Simulation summary

formula	space group	case	method	remark	result
pristine Si(001)(2×1)	-	band of the rock of CH3 bonded to Si (mixed with the wag of SiH2 bonded to C and Ge; the lower in wavenumber of 2 such; one mode per cell) at the reacting site after the step SiH3CH3(g) → SiH2CH3* + H* (at neighbouring atoms of two dimers in one row (bare Si and bare Ge)), A_cell = 2.4 nm²	r2SCAN+rVV10	the product may have lower forms	harmonic wavenumber 853 1/cm; harmonic wavenumber ν̃ of the deuterated analogue (D instead of H) 666 1/cm
amorphous indium gallium zinc oxide with an atomic ratio of In:Ga:Zn = 3:1:1	-	O atom (bonded to 3 In and 1 Ga at 1.90 to 2.24 Å), melt-quench model no. 4, without defects	LAK on r2SCAN geometries	such values missed their lab check; a learned potential made the glass	¹⁷O quadrupole coupling C_Q (eQV_zz/h) -1.75 MHz
polar orthorhombic ZrO2 with Ge substituting for 6.25% of the cations	-	(001) film, -3% epitaxial strain, one Zr30Ge2O64 SQS supercell	r2SCAN+rVV10	-	mass density ρ 6.244 g/cc; effective polar phonon frequency 320 1/cm
reaction Pt(CH2)(CH3)2(Cp)* → Pt(CH3)2(Cp)* + CH2* on Si-terminated PtSi(011) (axes b < a < c)	-	-	harmonic transition-state theory on RPBE//rev-vdW-DF2	-	base-10 logarithm of the forward reaction rate constant in s⁻¹ at 200 °C 2.0; base-10 logarithm of the forward reaction rate constant in s⁻¹ at 300 °C 4.0; base-10 logarithm of the forward reaction rate constant in s⁻¹ at 400 °C 5.5; log10 of the backward rate constant in site⁻¹ s⁻¹ at 300 °C and unit coverages 6.6
amorphous ternary oxide containing indium and zinc in a mole ratio of 1 to 1	-	O atom (bonded to 3 In and 1 Zn; 2.59 Å from the defect) at an O vacancy holding two H (charge +2; as one H on metal and a hydroxyl; the missing O was bonded to 2 In and 1 Zn; nearest metals Zn at 1.9 Å, In at 2.0 Å, In at 2.3 Å, In at 3.2 Å and In at 3.4 Å)	DFT (r2SCAN)	not checked against measurements; a learned potential made the glass; without the cell's charged background, about 0.2 eV higher per unit of positive charge; with the core hole its sign may differ	initial-state ΔBE(O 1s) vs. the O mean in the defect-free film -0.04 eV; change in the atom's initial-state O 1s binding energy on introducing the defect -0.04 eV
β-Ga2O3	C2/m	Bi on Ga's site, charge +2, on the Ga site with 6 O at 1.94 to 2.07 Å, atom: O with 3 Ga at 1.92 to 2.16 Å and 1 Bi at 2.14 Å, 2.1 Å from the defect	HSE06 ΔSCF on r2SCAN geometries	such values missed their lab check	O 1s XPS chemical shift vs. the equivalent site in the defect-free crystal 1.22 eV; O 1s BE shift referenced to the mean over O sites in the pristine host 1.32 eV
an O vacancy in a stack of amorphous HfO2 between TaN(001) electrodes	-	1.9 Å from the electrode's outer plane at interface 2, at a site bonded to 2 Hf + 1 Ta, 8.0×10¹³ per cm²	DFT (PBEsol)	one site in one model; the defect moves or rebonds away from this site; includes a wider rearrangement of the stack; not checked against measurements	E^f at EF of the metal electrode, vs. O2 molecules 5.28 eV; energy change on transferring O from this site to an interstitial site within the gate metal (negative if favorable) 4.58 eV; energy to transfer this site's O onto an already vacant N site of the electrode (negative if energetically favourable) 3.07 eV; ΔE(O: this site → nearer interface), negative if favorable 0.90 eV
gas-phase dissociative electron attachment e⁻ + AlH2(nBu) → AlH(nBu) + H⁻	-	-	B2GP-PLYP-D3(BJ)//ωB97X-D3(BJ)	not checked against measurements	thermodynamic threshold energy at 0 K 3.02 eV
single H substituting for one O in amorphous In–Zn oxide of composition In:Zn = 5:1	-	mean of 5 sites, each with 4 In nearest neighbours	hybrid DFT (HSE06)	a learned potential made the glass; not checked against measurements; in r2SCAN it would probably ionise first at some sites	lowest elementary-step barrier for H leaving a metal to become a hydroxyl, charge +1 1.16 eV
amorphous In-Ga-Zn oxide (In:Ga:Zn = 2:1:2)	-	In atom (bonded to 6 O; 3.83 Å from the defect) at an O vacancy holding two H (charge +2; as one H on metal and a hydroxyl; the missing O was bonded to 2 In, 1 Ga and 1 Zn; nearest metals Zn at 1.9 Å, In at 2.2 Å, Ga at 2.4 Å, In at 2.6 Å and Zn at 3.2 Å)	HSE06 on r2SCAN geometries	such values missed their lab check, which had only other elements; a learned potential made the glass	¹¹⁵In quadrupolar coupling constant C_Q 212 MHz
perovskite SrHfO3	-	stress-free, space group Pnma, pseudocubic axes a ≤ b ≤ c	DFT (LDA)	not checked against measurements	average cation–anion–cation bond angle between linked octahedra 155.5 degrees; maximum absolute deviation of the lattice angles α, β, γ from 90° 0.5 degrees
CH3C(CH2)NC(CH3)NC(CH2)CH3 adsorbed at the Ni-terminated (100) face of δ-Ni2Si, with axes b < a < c	-	-	r2SCAN+rVV10//rev-vdW-DF2	the same calculation in rev-vdW-DF2 missed its lab check	formation energy (gas-phase references: CH4, NH3, H2) 7.04 eV
ZrO2 + 12.5 at.% Ge (cation basis), orthorhombic Pbca, antipolar	-	0 GPa, Zr28Ge4O64 quasirandom supercell, single configuration	DFT (PBEsol)	not checked against measurements; the monoclinic phase is strongly distorted	energy relative to the m-phase 69.2 meV per formula unit
rutile-structured TiO2 with 2 aluminum substituted for titanium and 1 missing oxygen atom per 16 formula units	-	lowest arrangement found, (001) film at -1% biaxial strain, space group Fmm2	r2SCAN+rVV10	not checked against measurements; the rutile cell can't hold a distortion that may lower it	Ti effective coordination number 5.6; maximum displacement d_max of Ti from its ideal site 0.40 angstrom; maximum displacement d_max of O from its ideal site 0.19 angstrom
palladium monosilicide	Pnma	0.2 at.% Pd-rich	RPBE + dilute-defect thermodynamics	the same calculation in r2SCAN missed its lab check on diffusion in compounds; a lower path may exist	c-axis effective activation energy for diffusion mediated by Pd vacancies at 300 °C, E_f + Em 3.53 eV; Ea = E_f + Em for diffusion along [001] mediated by Pd antisite-vacancy pairs at 300 °C, effective value 1.24 eV; Ea = E_f + Em for diffusion along [001] mediated by Si antisite-vacancy pairs at 300 °C, effective value 6.00 eV; effective diffusion activation energy parallel to c at 300 °C, divacancy mechanism, including formation and migration terms 2.20 eV
otherwise clean Ge(001)-2×1	-	reaction SiH2* → SiH* + H* (decomposition of an adsorbed fragment; the group's H moves to a surface Ge atom that is bonded to its site) bridging neighbouring atoms of two dimers in one row (Ge and Sn), 2.56 nm² cell	RPBE//r2SCAN+rVV10	r2SCAN+rVV10 missed its lab check on barriers; the surface rearranged as it relaxed	activation barrier relative to the start of the reaction pathway 0.85 eV
gaseous Zr(CF3)Cl3⁻	-	doublet, anion of: trichloro(trifluoromethyl)zirconium	ωB97X-D3(BJ)	-	∠(Cl–Zr–Cl)_max 130 degrees
hcp Ru(0001)/CsCl-type RuAl(110) interface	-	layers bottom-up, 15:8 surface cells, max. strain 2%, close-packed directions parallel	RPBE	the same calculation in r2SCAN missed its lab check; an idealized interface	work of adhesion between the lower Ru and the upper RuAl 3.95 J m-2
bare Ru(0001)	-	reaction [C3H8N]* + HfCl4 → Cl* + [C3H8N]HfCl3* at a full inhibitor layer of trimethylamine (bound by NMe3 → C3H8N* + ½ H2; 3.2 per nm²), 1.57 nm² cell	r2SCAN+rVV10	-	partial charge of the reacting Ru atom at the transition state from Bader analysis 0.01 e; partial charge of the reacting N atom at the transition state from Bader analysis -1.12 e; partial charge of the reacting Hf atom at the transition state from Bader analysis 2.13 e; partial charge of the reacting Cl atom at the transition state from Bader analysis -0.60 e
amorphous Al-Sn-Zn oxide (Al:Sn:Zn = 1:2:4)	-	-	DFT (r2SCAN)	a learned potential made the glass; not checked against measurements	percentage of Zn atoms with coordination number 3 2 %; percentage of Zn atoms with coordination number 4 66 %; percentage of Zn atoms with coordination number 5 30 %; percentage of Zn atoms with coordination number 6 2 %
SiCl2F2 on Ni/Si-terminated NiSi(111)	-	-	r2SCAN+rVV10//rev-vdW-DF2	the same calculation in rev-vdW-DF2 missed its lab check on binding energies	ΔG_ads (harmonic approximation, 200 °C, 10 Pa) 0.83 eV; ΔG_ads (harmonic approximation, 300 °C, 10 Pa) 1.07 eV; ΔG_ads (harmonic approximation, 400 °C, 10 Pa) 1.30 eV
H/Cu(100) with 7.9 H atoms nm⁻² adsorbed on the originally clean surface	-	removal of one surface atom as Cu(g), A = 1.01 nm² per surface cell	rev-vdW-DF2//r2SCAN+rVV10	not checked against measurements; a rebuilt layer, which a real surface needn't reach; an upper bound	removal energy at the easiest site found, with any ligands taken from the surface 3.85 eV
α-cristobalite SiO2(101) with 4.9 single silanols per nm²	-	O atom (in CH3Cl2HfO; bonded to C and Hf; accepting an H bond from O) of the adsorbed product of the step O-HfCl3* + MeOH → O-HfCl2(OMe)* + HCl (earlier: HfCl4 binds at O-H and loses Cl as HCl), coverage 0.61 per nm²	r2SCAN ΔSCF on r2SCAN+rVV10 geometries	its lab check passed, but had no case like this; the product may have lower forms	oxygen 1s ionisation energy referred to the adsorbate-free surface's vacuum level after calibration against a single measured line 537.43 eV; EB(O 1s) − EB(substrate O 1s) -0.54 eV; initial-state component of the O 1s binding energy shift with respect to the substrate line 0.01 eV; final-state contribution to the O 1s core-level shift relative to the substrate peak -0.55 eV
bare AlN(10-10) surface	-	O atom (in CH3O; bonded to C, and to Al of the surface) of reacted MeOH (split into CH3O (on Al) and H (on N)), surface coverage 1.08 nm⁻²	PBEsol ΔSCF on r2SCAN+rVV10 geometries	not checked against measurements; other products may be lower	shift in oxygen 1s binding energy from that of oxygen bonded to hydrogen and carbon in methanol vapour -3.60 eV
amorphous ternary oxide containing indium and zinc in a mole ratio of 1 to 5	-	O atom (bonded to 1 In and 3 Zn; 3.53 Å from the defect) at interstitial H (charge -1; as H on metal; nearest metals Zn at 1.7 Å, Zn at 1.9 Å, Zn at 2.3 Å, Zn at 2.6 Å and Zn at 3.1 Å)	HSE06 on r2SCAN geometries	such values missed their lab check; a learned potential made the glass; usually not the lowest form at this charge	¹⁷O quadrupole coupling C_Q (eQV_zz/h) -2.12 MHz
molybdenum monocarbide	P-6m2	Co diffusing by the vacancy mechanism, on the C sublattice, in a pair with one C vacancy	RPBE on r2SCAN geometries	the same calculation in r2SCAN missed its lab check	activation energy for diffusion with a frozen-in vacancy concentration 1.59 eV
wz-AlN:Mg,Ta with 25% Mg and 12.5% Ta as percentages of all cation sites	-	σ = 0, monodomain, single SQS configuration, Al30Mg12Ta6N48	hybrid DFT (HSE06)	not checked against measurements	piezoelectric modulus e33 2.03 C/m²; piezoelectric modulus e31 -0.54 C/m²; piezoelectric modulus e15 -0.26 C/m²; substrate-clamped piezoelectric coefficient (e31,f) -1.52 C/m²
clean Pt(111)	-	reaction [C5H14NSi]* + HfCl4 → Cl* + [C5H14NSi]HfCl3* at a full inhibitor layer of (dimethylamino)trimethylsilane (bound by SiMe3(NMe2) → SiC5H14N* + ½ H2; 1.8 per nm²), lateral cell area 1.67 nm², under 10 Pa of gas	transition-state theory on r2SCAN+rVV10	not checked against measurements; from a constrained structure, not a true saddle; the product can fall back, so it assumes a further step that takes 1 s; the top may be a constrained point on the way into the layer; with estimated vibrations	log10 of net reaction events per site per second at 150 °C, disregarding competing reactions 0.1; log10 of net reaction events per site per second at 250 °C, disregarding competing reactions -2.2; log10 of net reaction events per site per second at 350 °C, disregarding competing reactions -3.8
180-degree domain wall lying in (010) in ferroelectric Pca21 Hf0.750Ti0.250O2	-	inverted tetragonal order, polar layers lined up across the wall, wall region of Pbca type, single disorder realization, 168 sites	PBEsol on r2SCAN+rVV10 geometries	not checked against measurements	γDW -1 mJ/m²; mean barrier for the wall to move one step, held flat (with oxygen crossing the cation plane) 209 mJ/m²
single gas-phase pair of neutral Al and Sr atoms	-	lowest state found, impact parameter b = 0, vs. Ecm	scalar-relativistic MP2	not checked against measurements	minimum internuclear distance at a collision energy of 1 eV 2.427 angstrom; minimum internuclear distance at a collision energy of 3 eV 2.121 angstrom; minimum internuclear distance at a collision energy of 10 eV 1.709 angstrom; minimum internuclear distance at a collision energy of 30 eV 1.361 angstrom; minimum internuclear distance at a collision energy of 100 eV 1.024 angstrom; minimum internuclear distance at a collision energy of 300 eV 0.734 angstrom
InGaZnO4 in the amorphous phase	-	O atom (bonded to 1 In, 1 Ga and 2 Zn; 3.21 Å from the defect) at an O vacancy (charge +2; the missing O was bonded to 2 Ga and 1 Zn; nearest metals Ga at 2.1 Å, Zn at 2.2 Å, Ga at 2.6 Å, Zn at 3.0 Å and In at 3.2 Å)	HSE06 on r2SCAN geometries	such values missed their lab check; a learned potential made the glass	¹⁷O quadrupole coupling C_Q (eQV_zz/h) -2.93 MHz
nickel monoaluminide	Pm-3m	step along [011] on the Al-terminated (100) surface, unreconstructed, one layer high, from the vicinal (6 -1 1) surface with terraces 12.2 Å wide, third lowest-energy edge termination in PBEsol at midway chemical potentials, whose least coordinated atom is Al with 4 neighbours, with 1 more Al atom per period than the crystal and its terraces would have	RPBE on rescaled PBEsol geometries	the same calculation in r2SCAN+rVV10 missed its lab check	E_step per period (μ halfway between the pure-element limits) 1150 meV; step formation energy β per unit length (chemical potentials halfway between the elemental limits) 278.9 meV/Å; step energy per repeat unit under Ni-rich conditions (Δμ_Ni = 0 relative to elemental Ni) 1794 meV; step energy per repeat unit under Al-rich conditions (Δμ_Al = 0 relative to elemental Al) 506 meV